Simulation summary

CdZn4Se4S in Imm2, (152) surface, ending in CdZn4Se4S over CdZn4Se4S, from the bulk band edges by HSE06 -> conduction band minimum below the vacuum level 4.07 eV
CaSnTeO$_{6}$ in P$\bar{3}$1c, (10$\bar{1}$2) face, terminated by 2 O, with O beneath, from the bulk band edges by HSE06 -> conduction band minimum below the vacuum level 4.18 eV